Simulation summary

transition-state theory on HSE06-D3(BJ)//r²SCAN+rVV10 gives the reaction O-H* + Ru(EtCp)2 → O-Ru(EtCp)* + EtCpH (Ru(EtCp)2 = bis(ethylcyclopentadienyl)ruthenium) at a full inhibitor layer of trimethoxy(phenyl)silane (bound by SiPh(OMe)3 + H* → SiC8H11O2* + CH4O; 2.1 per nm²) on amorphous SiO₂ with 4.1 OH per 100 Å² of surface (lateral cell area 1.45 nm², under 10 Pa of gas) (remark: not checked against measurements; one patch of a glass that a learned potential made; the slab has a lower form; with estimated vibrations) a Arrhenius activation energy of the reaction from the adsorbed state (250 °C) of 3.22 eV, a log10 of the rate constant of the reaction from the adsorbed state in s⁻¹ (250 °C) of -20.0, a log10 of the reverse rate constant in s⁻¹ (250 °C) of 5.5 and a log10 of the reaction probability per collision (250 °C) of -31.9.